Simulation summary

At the r2SCAN meta-GGA level, trigonal HfZr3CN3 in No. 156 (+1.5% shear deformation between [1-100] and [0001]) shows an electronic density of states near the Fermi level (within about 0.2 eV) of 0.254 states/eV per atom, a strain energy of 0.977 meV/atom and a shear stress component of 1.729 GPa.
At the r2SCAN meta-GGA level, orthorhombic Zn7S6Se in No. 44 shows an electron effective mass m* of 0.18 m0.
According to PET-OMAD-S (machine-learned potential), monoclinic Sc2Sb2SeTe5 in No. 8 has a lowest zone-center optical phonon frequency (negative if imaginary) of 47.90 cm-1.
According to PET-OMat-S (machine-learned potential), monoclinic MgBiVO5 (magnesium bismuth vanadium oxide) in No. 14 (under biaxial strain of +2.4% in the (001) plane) has a cell volume per atom of 15.0 Å³ per atom.
At the r2SCAN+rVV10 level, hexagonal Al2NBr in No. 187 (keeping the Ga2NBr lattice) shows an electronic density of states near the Fermi level (within about 0.2 eV) of 0.079 states/eV per atom.
According to DFT (PBEsol), tetragonal CrO (chromium oxide) in No. 131 has a cell volume per atom of 10.8 Å³ per atom.
At the LDA+U level, Ba2TiSnO6 in P4/mmm (+2.4% uniaxial strain along [001]) shows a theoretical electronic band gap of 2.10 eV.
According to DFT (PBEsol), trigonal Co-Cu-Al compound CoCuAl2 in No. 156 has an electronic density of states near the Fermi level (within about 0.4 eV) of 0.598 states/eV per atom, a spin polarization near the Fermi level of -29.96 % and a highest spin magnetic moment among all atomic sites of 1.692 μB.
At the DFT (PBEsol) level, Fe3CoB4 in Imm2 shows a net magnetic moment μ of 0.51 Bohr magnetons per atom.
At the PBE+U level, orthorhombic EuCdGeSe4 in No. 40 shows a ΔH_f of -1.16 eV per atom.
At the PW91 level, cubic Pb2ZrSnO6 (lead zirconium tin oxide) in No. 225 (remark: doubtful) shows a m_h* (harmonic average over directions) of 1.621 m0.
According to MACE-MPA-0 (machine-learned potential), rhombohedral Sc2BaSnO6 (scandium barium tin oxide) in No. 146 has a Hill shear modulus of 57.83 GPa, an E_Hill of 150.2 GPa, a single-crystal elastic constant C11 of 236.7 GPa, a single-crystal elastic constant C12 of 92.23 GPa, a single-crystal elastic constant C13 of 72.36 GPa and a single-crystal elastic constant C33 of 185.9 GPa.